uncovered MgO(100) substrate, one impact of a neutral 25 eV Ar atom, incident along the normal, aimed at a point 0.1 Å from the highest atom, which is O, on a line that passes 0.09 Å from O at the top and 0.10 Å from Mg 2.1 Å below the top, slab at 0 K, depths below the host's highest atom, negative above it / r2SCAN molecular dynamics (remark: the total energy wasn't well conserved; one trajectory, not a mean) / Ek(slab) after 1.2 fs 0.00 eV / Ek(slab) after 7.1 fs 0.00 eV / Ek(slab) after 13.1 fs 0.03 eV / Ek(slab) after 19.4 fs 1.36 eV / Ek(slab) after 22.4 fs 4.15 eV / Ek(slab) after 30 fs 6.08 eV
Ir(CH2CHCH2)(CH2CHCH)* fragmentation step giving Ir(CH2CHCH2)* + CH2CHCH* on an Ir(100) slab / rev-vdW-DF2 (remark: this method missed its lab check) / Ea from the adsorbed reactant 0.40 eV
hafnon (HfSiO4), Al–H complex (Al_Si–H_i), charge -1, spin 1/2, about C1 symmetry, nucleus: O with 1 Si at 1.64 Å and 2 Hf at 2.15 to 2.19 Å, 2.1 Å from the atom with the most spin / r2SCAN on HSE06 geometries (remark: this charge is never the stable one) / oxygen-17 quadrupole coupling constant (QCC) -2.69 MHz / local spin population from Voronoi analysis 0.051 electrons
Re adatom on free-standing 1H-WS2 monolayer with a WS_3 vacancy cut from the upper face, one W removed with three of its S neighbours / r2SCAN+rVV10 (remark: this method missed its lab check) / E_bind at the most favourable binding site, free-atom reference, positive when bound 8.59 eV / energy at the most stable site relative to bulk Re -0.63 eV / most favorable site energy, adatom on the perfect sheet as reference -7.44 eV
Hf1 Si2 in Cmcm, No. 63, suspended (001)-oriented film, 0.55 nm in thickness,, 3 atomic layers, 300 K, current along [100] / PBEsol on rescaled r2SCAN geometries (remark: not checked against measurements) / ballistic conductance normalised to width 5.52 G₀/nm / ballistic conductance per unit cross-sectional area 0.789 ×10¹⁵ S/m² / (G_bal/A)/(G_bal/A)_bulk 2.10 / ratio of electrical conductivity to that of the bulk for a common constant relaxation time 1.84
(2×1) dimer reconstruction of silicon (100) bearing one chemisorbed hydrogen atom on each dimer atom, reaction Si-H* + Y(MeCp)3 → Si-Y(MeCp)2* + MeCpH (ligand exchange on a hydrogen-ended surface), 1.18 nm² cell / r2SCAN+rVV10 (remark: not checked against measurements) / energy barrier relative to the adsorbed reactants 1.06 eV / TS energy relative to isolated reactants 0.41 eV / reverse barrier height measured from the adsorbed product state 0.00 eV / overall barrier for reaction and desorption, taken as the largest uphill energy difference from any earlier to any later state 1.49 eV
amorphous GaZnO_x (Ga/Zn = 5/1), Ga atom (bonded to 5 O; 2.29 Å from the defect) at interstitial H (charge -1; as a hydroxyl; nearest metals Ga at 2.3 Å, Ga at 2.6 Å, Ga at 2.7 Å, Zn at 3.0 Å and Ga at 3.2 Å) / DFT-r2SCAN (remark: not checked against measurements; a learned potential made the glass; metals trap two of the electrons; includes a lasting rearrangement of the glass; without the cell's charged background, about 0.2 eV higher per unit of positive charge; with the core hole its sign may differ) / Ga 1s binding energy shift in the initial-state approximation, relative to the Ga mean in the pristine film -0.37 eV / initial-state gallium 1s core-electron binding energy minus that of the same atom without the defect -0.22 eV
O1 Zn1, N–Si complex (N_O–Si_Zn), charge +1, Cs symmetry, local vibrational mode: the 8th highest of 10, in a phonon gap / DFT-r2SCAN / KE(O)/KE(mode) for O at 1.69 Å from defect Si (maximum over 3 such atoms) 0.45 / KE(O)/KE(mode) for O at 1.69 Å from defect Si (2nd highest ratio of 3 such atoms) 0.18 / kinetic energy distribution (KED) fraction for the 3rd most contributing of 3 O atoms located 1.69 Å from the defect Si 0.09 / fraction of the mode's kinetic energy localized on the defect's N atom 0.06 / fraction of the mode's kinetic energy localized on the defect's Si atom 0.05 / fraction of the mode's kinetic energy on a Zn atom 1.99 Å from the defect's N atom 0.02
Al1 Ti1 in P4/mmm, No. 123, Ar hopping between interstitial positions, in the fastest direction, within the (001) plane, under 1 bar of Ar, as if the solution stayed dilute and no compound formed / RPBE + harmonic transition-state theory on rescaled r2SCAN geometries and vibrations (remark: not checked against measurements; run without spin, though r2SCAN would give the crystal moments; reaching this path from the most stable site may cost more) / base-10 logarithm of the permeability in atoms per meter per second at 100 °C -114.7 / base-10 logarithm of the permeability in atoms per meter per second at 400 °C -56.6 / base-10 logarithm of the permeability in atoms per meter per second at 800 °C -29.5
oxygen atom transfer between Rh(CH2CHCH2)(CO)2 and N2O to give RhO(CH2CHCH2)(CO)2 and N2 in the gas phase / transition-state theory with Eckart tunneling on PW6B95-D3(BJ)//ωB97X-D3(BJ) (remark: the same calculation in ωB97M-V missed its lab check on rates; part of the path wasn't followed, so the barrier may be higher; a far lower saddle may exist) / base-10 logarithm of the limiting high-pressure rate constant k∞ in cm³ molecule⁻¹ s⁻¹ at 100 °C -39.3 / base-10 logarithm of the limiting high-pressure rate constant k∞ in cm³ molecule⁻¹ s⁻¹ at 200 °C -33.7 / base-10 logarithm of the limiting high-pressure rate constant k∞ in cm³ molecule⁻¹ s⁻¹ at 300 °C -30.0 / base-10 logarithm of the limiting high-pressure rate constant k∞ in cm³ molecule⁻¹ s⁻¹ at 400 °C -27.4
non-crystalline In–Ga–Zn oxide with [In]:[Ga]:[Zn] = 3:2:1, O atom (neighbours Zn at 1.92 Å (which has 5 O), In at 2.14 Å (5 O), In at 2.28 Å (6 O), In at 2.44 Å (5 O)), defect-free, quenched sample 4, 1 eV broadening, energy scale calibrated to ZnO's measured peak / r2SCAN with a full core hole (remark: such values missed their lab check; a learned potential made the glass) / O K-edge absorption onset at a cross section of 0.25 Mb 531.68 eV / O K-edge XAS intensity-weighted average energy (IWAE, 528–548 eV) 538.22 eV / photon energy of the 1st of 4 absorption maxima at the oxygen K edge 534.2 eV / O K-edge photoabsorption peak location (no. 2 of 4) 536.5 eV / E_peak (O K-edge absorption, peak 3 of 4) 540.6 eV / oxygen K-edge absorption peak energy (4th of 4 peaks) 544.7 eV
Nb in Im-3m, No. 229, substitutional Rh atom (Rh_Nb) / PBEsol on r2SCAN geometries (remark: not checked against measurements) / E_sol(Rh) vs. bulk Rh -1.29 eV
bare monoclinic HfO2(001), ordered monolayer of the carboxylic acid C7HF5O2 (R-COOH → RCOO* + H*, R = pentafluorophenyl, H* on a surface anion), 3.79 molecules per nm², 2 per cell / r2SCAN+rVV10 on rev-vdW-DF2 geometries (remark: not checked against measurements; the surface may rebuild to a lower form; includes a rearrangement of the surface) / reaction energy per molecule relative to the uncoated surface and gas-phase molecules (negative = favorable) -3.23 eV
non-crystalline In–Ga–Zn oxide with [In]:[Ga]:[Zn] = 5:1:6, O atom (bonded to 3 In and 1 Zn; 3.54 Å from the defect) at interstitial H (charge +1; as a hydroxyl; nearest metals Zn at 2.4 Å, In at 2.5 Å, In at 2.6 Å, In at 2.7 Å and In at 3.0 Å) / LAK on r2SCAN geometries (remark: such values missed their lab check; a learned potential made the glass; the structure isn't a minimum in HSE06) / ¹⁷O QCC (C_Q) 2.94 MHz
organosilicate glass (SiCOH) with 25% of its bridges as Si-CH2-Si (Si32C16O48H32 model), reaction Si-C + H2S → Si-SH + H-C of one molecule with one Si-C bond, at one 1.84 Å bond picked as typical, with the attacked Si bonded to 3 O and 1 C, and the leaving C to 2 H and 2 Si at angles of 110°, 110° and 110° to the bond / transition-state theory on r2SCAN+rVV10 (remark: not checked against measurements; the glass is a bond-switching model; other bonds change too; no tunnelling or back reaction) / log10 prefactor (s⁻¹, incl. ZPE term, 25 °C) 11.2 / log10 of the first-order rate constant in s⁻¹ at 400 °C for a molecule adjacent to the bond -11.9 / log10(r/s⁻¹) for the per-bond rate r at 400 °C and an equilibrium gas pressure of 1 bar -14.5 / log10 prefactor (s⁻¹, incl. ZPE term, 400 °C) 10.9 / log10 of the first-order rate constant in s⁻¹ at 900 °C for a molecule adjacent to the bond -2.3 / log10(r/s⁻¹) for the per-bond rate r at 900 °C and an equilibrium gas pressure of 1 bar -5.9
short-circuited Pt/BaTiO3/Pt heterostructure (tetragonal P4mm film, all layers (001)-oriented), 17 cation planes thick, ending in BaO, fcc Pt strained to fit the film, abrupt single-domain model, with La in place of all the outermost cations at its top interface, polarized away from the top interface, reached by spontaneous reversal from the opposite polarity, planes counted from the interface that the polarization points away from / r2SCAN+rVV10 (remark: not checked against measurements) / layer-averaged cation Bader charge (cation layer 1) 2.06 e / layer-averaged cation Bader charge (cation layer 2) 2.29 e / layer-averaged cation Bader charge (cation layer 3) 1.56 e / layer-averaged cation Bader charge (cation layer 4) 2.29 e / layer-averaged cation Bader charge (cation layer 5) 1.56 e / layer-averaged cation Bader charge (cation layer 6) 2.28 e
gas-phase ionizing electron–ZrCl3(NiPr2) collision yielding Cl + ZrCl2(NiPr2)⁺ + 2e with the ion in a rearranged structure / B2GP-PLYP-D3(BJ)//ωB97X-D3(BJ) (remark: not checked against measurements) / thermodynamic threshold (T = 0 K) 11.38 eV
Si2N2O in Cmc21, B on Si's site next to N on O's site, charge 0, spin 1, about C1 symmetry, nucleus: N with 1 B at 1.56 Å and 2 Si at 1.72 Å, 2.47 Å from the atom with the most spin / DFT-HSE06 / p-orbital spin population in the atom's PAW sphere 0.062 electrons
transfer of one hydrogen atom from CH3CH2OH* to the surface, leaving CH3CH2O*, on Mo(110) initially covered with 2.3 Cp rings/nm², 1.75 nm² cell / harmonic transition-state theory on RPBE//rev-vdW-DF2 (remark: any barrier to entering the layer is left out) / log10 of the unblocked reaction probability per gas-surface encounter at 300 °C (no blocking by the layer) -8.7
gas-phase ion-pair formation e⁻ + GaCl(NMe2) → GaCl⁻ + NMe2⁺ (rearranged) + e⁻ / B2GP-PLYP-D3(BJ)//ωB97X-D3(BJ) (remark: not checked against measurements) / thermodynamic threshold (T = 0 K) 6.48 eV
non-crystalline In–Ga–Zn oxide with [In]:[Ga]:[Zn] = 3:1:1, In atom (bonded to 5 O; 3.75 Å from the defect) at interstitial H (charge -1; as H on metal; nearest metals Ga at 1.8 Å, In at 1.9 Å, Zn at 3.0 Å, In at 3.4 Å and In at 3.4 Å) / DFT-r2SCAN (remark: not checked against measurements; a learned potential made the glass; usually not the lowest form at this charge; without the cell's charged background, about 0.2 eV higher per unit of positive charge; with the core hole its sign may differ) / In 1s binding energy shift in the initial-state approximation, relative to the In mean in the pristine film 0.07 eV / initial-state indium 1s core-electron binding energy minus that of the same atom without the defect 0.06 eV
Cl diffusion into the Si-terminated C49-TiSi2(021) surface, axes a < c < b, 1.2 Cl atoms/nm², from its most stable site up to 2.37 Å deep to that 2.37 to 4.73 Å deep / rev-vdW-DF2 (remark: not checked against measurements; the real surface would probably be partly covered by its own adatoms; metastable, as a structure with a displaced host atom lies over 1 eV lower; the saddle leads to a state with a displaced host atom; not the effective barrier, as the route passes a lower minimum that would trap the atom) / transition-state energy relative to the initial state, excluding zero-point energy 1.85 eV
hydroxylated α-Al2O3(0001), with 15.3 bridging OH per nm², reaction O-H* + O-Al(OiPr)2* → (O)2Al(OiPr)* + iPrOH (later ligand exchange; following O-H* + Al(OiPr)3 → O-Al(OiPr)2* + iPrOH; the grafted Al is bonded to one O and two OH of the surface), 1.37 nm² cell / transition-state theory on RPBE//r2SCAN+rVV10 (remark: r2SCAN+rVV10 missed its lab check on barriers) / log₁₀ k at 100 °C (barrier crossing, k in s⁻¹) 9.6 / log₁₀ k at 200 °C (barrier crossing, k in s⁻¹) 10.3 / log₁₀ k at 300 °C (barrier crossing, k in s⁻¹) 10.7 / log₁₀ k at 400 °C (barrier crossing, k in s⁻¹) 11.0
gaseous Cu(OH)(Me-amd), name: (N,N'-dimethylacetamidinato)(hydroxo)copper / G0W0@ωB97X-D3(BJ)//ωB97X-D3(BJ) (remark: not checked against measurements) / electron binding energy of occupied level 13, numbered downward from the highest with degenerate levels taken together 11.9 eV / electron binding energy of occupied level 14, numbered downward from the highest with degenerate levels taken together 12.1 eV / electron binding energy of occupied level 15, numbered downward from the highest with degenerate levels taken together 12.3 eV / electron binding energy of occupied level 16, numbered downward from the highest with degenerate levels taken together 12.5 eV / electron binding energy of occupied level 17, numbered downward from the highest with degenerate levels taken together 12.5 eV / electron binding energy of occupied level 18, numbered downward from the highest with degenerate levels taken together 13.2 eV